Computed values

formula & symmetry & system & method & result \\
\hline
triclinic Ga$_8$PGeAs$_5$Sb & P1, triclinic & distant dopant pair & WC & calculated energy separation between the highest filled and lowest empty states 0.000 eV \\
Ba2MgSn6 & P-3m1 & (11-20) surface, 10.4 Å film & DFT-r2SCAN & surface formation energy 0.51 J/m2 \\